Calculated properties

Formula, Space group, System, Functional, Remark, Result, experimental value
FeSe2, #205, -, DFT-PBE, -, theoretical bandgap energy 0.0 eV, FeSe2 (Pnnm): band gap = 0.9 eV
MoWTe4, #6, "2D form, 1L nanosheet", DFT (LDA), -, DOS within ~0.2 eV of EF 0.199 states/eV per atom, -
AuPt3Sr4As4, #25, "neutral Pt vacancy defect (v_{Pt}) (site 2 of 3), 24-atom supercell, referenced to the pure elements", DFT-PBEsol, doubtful: it includes the strain energy of another functional's geometry, defect formation enthalpy ΔHf 1.0 eV, -
Cu3Au-type AuAg3, -, -, DFT (r2SCAN), doubtful: it includes the strain energy of another functional's geometry, ΔEf -0.1 eV atom⁻¹, -
W3MoSe3S3Te2, Pm, -, PBE+D3(BJ), -, hole effective mass (harmonic mean over directions) 0.881 m_0; mixing energy relative to W3MoS6Te2 and W3MoSe6Te2 in the Pm structure 13.09 meV atom⁻¹, -
alpha-quartz GeO2 (0001), #152, 9.6 Å thick film, r2SCAN+rVV10, -, ionization potential (IP) 8.7 eV, -
ZnCd3Se2Te2, #156, "Cu incorporated on the Zn sublattice (Cu_{Zn}), 1 of 4 replaced", DFT (r2SCAN), "doubtful: the moment doesn't fit the electron count, so bands are partly filled on this k-mesh", total spin moment ms of the cell 0.548 μB; largest atomic spin magnetic moment 0.224 μB, -
stishovite (SiO2), #136, "(100) surface plane, 18.9 Å thick film", HSE06@PBE, -, electron affinity χ 3.2 eV, "SiO2 (amorphous): electron affinity = 0.9 eV (300 K, approximate)"